Computed values

r²SCAN predicts that Lu2Ni3B6 [Cmmm] has a second-order elastic constant C<sub>44</sub> of 154 GPa, a second-order elastic constant C<sub>55</sub> of 170 GPa and a second-order elastic constant C<sub>66</sub> of 146 GPa.
r²SCAN+rVV10 predicts that C<sub>12</sub>H<sub>26</sub>N<sub>6</sub>O<sub>8</sub> [P-1] has a second-order elastic constant C<sub>24</sub> of -17.3 GPa, a second-order elastic constant C<sub>25</sub> of 11.3 GPa, a second-order elastic constant C<sub>26</sub> of 4.7 GPa, a second-order elastic constant C<sub>34</sub> of -14.0 GPa, a second-order elastic constant C<sub>35</sub> of 22.0 GPa and a second-order elastic constant C<sub>36</sub> of -4.7 GPa.
r²SCAN gives SnBe<sub>2</sub>SiAs<sub>4</sub> [I-4] a second-order elastic constant C<sub>16</sub> of 0.5 GPa.
r²SCAN predicts that GaZnAg<sub>6</sub>Ba<sub>2</sub> [R-3m] has a second-order elastic constant C<sub>11</sub> of 82.5 GPa, a second-order elastic constant C<sub>12</sub> of 41.5 GPa, a second-order elastic constant C<sub>13</sub> of 41.8 GPa, a second-order elastic constant C<sub>33</sub> of 68.4 GPa, a second-order elastic constant C<sub>44</sub> of 16.9 GPa and a second-order elastic constant C<sub>14</sub> of -9.8 GPa.